* gaseous AuMe(CO), name: carbonyl(methyl)gold: ωB97X-D3(BJ) shortest Au-C distance (center to ligand) 1.959 Å, longest Au-C distance (center to ligand) 2.050 Å, C-Au-C angle 180 degrees